Simulation summary

LAK gives LiHfAu2 [Fm-3m] (under 2 GPa) a density of states within about 0.2 eV of the Fermi level of 0.519 states/eV per atom and a mean Fermi velocity of 7.003 10⁵ m/s.
GGA-PBEsol predicts that IrCo7 [P-6m2] has a density of states within about 0.2 eV of the Fermi level of 0.949 states/eV per atom, a spin polarisation near the Fermi level of -38.30 % and a largest spin moment on one atom of 1.742 μB.
AM05 gives MnCoTe2 [Pmma] (biaxially strained by -3% in the (001) plane, cell otherwise fixed) a density of states within about 0.2 eV of the Fermi level of 0.837 states/eV per atom, a spin polarisation near the Fermi level of -6.79 % and a largest spin moment on one atom of 2.201 μB.
GGA-PBEsol predicts that CoPtPd2Si4 [Pm] (+2% strain along the [010] axis, no transverse cell relaxation) has a density of states within about 0.2 eV of the Fermi level of 0.288 states/eV per atom, an energy relative to the unstrained cell of 3.652 meV/atom and a uniaxial stress, positive in tension of 4.279 GPa.
GGA-PBE gives cubic LaFeO3 [Pm-3m] (at 4 GPa) a density of states within about 0.2 eV of the Fermi level of 0.503 states/eV per atom and a spin polarisation near the Fermi level of -64.34 %.
GGA-PBE predicts that In2PbGeO4 [P-3m1] (under 4 GPa) has a density of states within about 0.2 eV of the Fermi level of 0.450 states/eV per atom.
LDA gives Ga4O [P-43m] a density of states within about 0.2 eV of the Fermi level of 0.544 states/eV per atom.
AM05 predicts that MnP-type PdGe [Pnma] has a density of states within about 0.2 eV of the Fermi level of 0.262 states/eV per atom.
r²SCAN gives Mo2CoS4 [C2/m] a density of states within about 0.2 eV of the Fermi level of 0.390 states/eV per atom.
GGA-PBEsol gives L10 NiZn (biaxially strained by -2.4% in the (001) plane, cell otherwise fixed) a density of states within about 0.2 eV of the Fermi level of 0.305 states/eV per atom and a mean Fermi velocity of 7.419 10⁵ m/s.
GGA-PBE gives a 2D sheet of ReSSe a density of states within about 0.2 eV of the Fermi level of 0.528 states/eV per atom and a mean in-plane Young's modulus of the sheet of 81.55 N/m.
LDA gives MoWP2Cl2 [P-6m2] a density of states within about 0.2 eV of the Fermi level of 0.734 states/eV per atom.
GGA-PBEsol gives B3SbN2As2 [P3m1] (constrained to the B3AlN2As2 lattice) a density of states within about 0.2 eV of the Fermi level of 0.211 states/eV per atom.
revPBE predicts that Ti4VCN4 [R3m] ((0001) in-plane biaxial strain of +1.5%) has a density of states within about 0.2 eV of the Fermi level of 0.480 states/eV per atom.
GGA-PBEsol predicts that WMoGe2Si2 [Cm] ((010) in-plane biaxial strain of +2.4%) has a density of states within about 0.2 eV of the Fermi level of 0.218 states/eV per atom, an energy relative to the unstrained cell of 21.48 meV/atom and a mean in-plane stress, positive in tension of 9.542 GPa.
GGA-PBE predicts that Pb2ZrNbO6 [Fm-3m] has a density of states within about 0.2 eV of the Fermi level of 0.391 states/eV per atom.